| Formula | Space group | Case | Functional | Remark | Result |
|---|---|---|---|---|---|
| monoclinic CuNbTe2(0 1 0) surface | #11 | 5.7 Å film | r²SCAN | - | E_vac − E_VBM 4.66 eV |
| rhombohedral ordered Hf0.5Ti0.5NiSi(11-20) surface | #160 | 9.9 Å film | LDA | - | work function φ 4.30 eV |
| tetragonal Ag2Co3Cu2 | #107 | - | r²SCAN | - | electronic density of states near the Fermi level (within about 0.2 eV) 0.524 states/eV per atom; spin polarisation near the Fermi level -45.41 %; highest spin magnetic moment among all atomic sites 1.925 μB |
| tetragonal Ag4AlSc5 | #123 | neutral missing Ag atom (14-fold site), 40-atom cell | r²SCAN | - | mean outward NN displacement Δr around the defect -0.050 Å; maximum displacement of a host atom from its unrelaxed position 0.137 Å |
| tetragonal Cl4KTl(1 0 1) surface | #88 | 12.6 Å film | TPSS | - | E_vac − E_VBM 7.24 eV |
| monoclinic Fe2Ni5Pt2(0 0 1) surface | #12 | 6.2 Å film | PBEsol | - | electronic density of states near the Fermi level (within about 0.2 eV) 1.060 states/eV per atom; spin polarisation near the Fermi level -66.86 %; highest spin magnetic moment among all atomic sites 2.932 μB |
| monoclinic BaLa2O6Sn | #14 | Sn-site Pb, 1 in 4 | HSE06 | - | substitution energy E_sub 2.76 eV |
| orthorhombic AuNbTa | #46 | - | r²SCAN | - | mean atomic volume 18.3 Å^3/atom |
| InAl4AsSb4 | R3m | Sn substituting for In, 1 in 4 | r²SCAN | - | a-axis lattice constant 4.353 Å; c lattice constant 53.59 Å; mean dopant–neighbour distance over the 4 closest atoms 2.834 Å; ΔV_atom/V_atom 0.465 % |
| trigonal S2Se8Sn4Zr | #156 | Se-site P (site 5 of 8), 1 in 24 | r²SCAN50 | - | calculated maximum bandgap in the neighbourhood of the Fermi energy 2.741 eV; calculated energy gap between occupied and unoccupied states 2.741 eV; total spin moment m_s of the cell 1 μB; highest spin magnetic moment among all atomic sites 0.511 μB |
| BaLa2Pt | R-3m | (11-20) surface, 6.3 Å film | r²SCAN+SOC | - | work function φ 2.66 eV |
| tetragonal AlCInSc2 | #123 | - | HSE06 | - | electronic density of states near the Fermi level (within about 0.4 eV) 0.158 states/eV per atom; VRH shear modulus G 88.00 GPa; Young's modulus (Voigt–Reuss–Hill average) 209.0 GPa; elastic stiffness c11 232.7 GPa; elastic stiffness c12 22.46 GPa; elastic stiffness c13 74.51 GPa |
| FeCo4Ni8 | C2/m | (100) surface, 11.6 Å film | HSE06 | doubtful: the cells may be in different spin or electronic states, so their differences needn't come from the stated change | electronic density of states near the Fermi level (within about 0.2 eV) 0.233 states/eV per atom; spin polarisation near the Fermi level -19.34 %; highest spin magnetic moment among all atomic sites 3.309 μB |
| tetragonal CoCr8(1 0 0) surface | #139 | 8.4 Å film | PBEsol+DMFT | - | largest local d moment surviving at long times in the paramagnet 4.088 μB; maximum short-time (τ = 0) d-shell moment 4.226 μB |
| Cd2STe | Pm | In substituting for Cd (site 4 of 6), 1 in 12 | r²SCAN | - | a-axis lattice constant 7.628 Å; b 4.408 Å; c lattice constant 10.89 Å; mean dopant–neighbour distance over the 4 closest atoms 2.777 Å; ΔV_atom/V_atom 1.210 % |
| monoclinic BaNaO6Ta2 | #12 | O-site C (site 2 of 2), 1 in 18 | HSE06 | - | electronic density of states near the Fermi level (within about 0.4 eV) 0.113 states/eV per atom |
| monoclinic La4N2Sb | #11 | neutral missing Sb atom, 28-atom cell | HSE06 | - | electronic density of states near the Fermi level (within about 0.4 eV) 0.545 states/eV per atom |
| Ruddlesden-Popper Fe2O6Sr3(1 0 1) surface | #139 | 7.5 Å film | HSE06 | not the ground state; doubtful: this k-mesh is coarse for a metal | E_vac − E_CBM 2.51 eV |
| triclinic BiS2Sb5Se4Te3 | #1 | - | PET-OMat-S+D3(BJ) (machine-learned potential) | - | mean atomic volume 28.0 Å^3/atom |
| ordered NbPtSe1.5S0.5Te2 | - | two-dimensional crystal | PBEsol | doubtful: the cells may differ in a second way, such as a distortion that only some of them made, so their differences needn't come from the stated change | electronic density of states near the Fermi level (within about 0.4 eV) 0.489 states/eV per atom |
| tetragonal Ge2Rh4Y(0 0 1) surface | #136 | 7.7 Å film | PBEsol | - | work function φ 4.50 eV |
| cubic Mo2NbV | #225 | neutral antisite vanadium on the Nb sublattice, 32-atom cell | HISS | - | electronic density of states near the Fermi level (within about 0.4 eV) 0.618 states/eV per atom |
| Ti3NbC2N2 | Pm | neutral Ti vacancy (site 2 of 4), 32-atom cell, from the pure elements | PBEsol | - | formation energy E_f 4.83 eV |
| hexagonal AlPd2Sr(10-10) surface | #194 | 11.3 Å film | PBEsol | - | work function φ 3.42 eV |
| AlW | - | slab model of the (001) surface, about 11 Å thick, with Si for the outermost Al | PBEsol | - | calculated bandgap energy 0.00 eV |
| monoclinic Ag2Ga7Sr3 | #12 | - | r²SCAN | - | a-axis lattice constant 9.927 Å; b 5.732 Å; c lattice constant 9.608 Å |
| rhombohedral FTi | #166 | two-dimensional crystal, 2 layers | LDA | - | work function φ 4.80 eV |
| γ-NOTa | - | Ta-site Re (next to 3 N and 3 O), 1 in 12 | HSE06 | doubtful: two programs disagree under PBEsol | substitution energy E_sub 5.52 eV |
| tetragonal Fe4Hf5Zn(1 1 0) surface | #123 | 6.6 Å film | PBEsol | - | electronic density of states near the Fermi level (within about 0.2 eV) 1.056 states/eV per atom; spin polarisation near the Fermi level -26.30 %; highest spin magnetic moment among all atomic sites 1.135 μB |
| tetragonal Ag3GaMg4 | #123 | Ag-site Cd (site 2 of 2), 1 in 12 | r²SCAN | doubtful: the k-mesh, or the interpolation on it, may be too coarse | a-axis lattice constant 3.230 Å; c lattice constant 14.09 Å |
| triclinic Al2As6Ga3In | #1 | As-site Si (site 6 of 6), 1 in 12 | PBEsol | - | substitution energy E_sub 1.75 eV |
| CaMgGa3 | I-4m2 | (100) surface, 8.5 Å film | r²SCAN+D4 | doubtful | electronic density of states near the Fermi level (within about 0.2 eV) 0.357 states/eV per atom |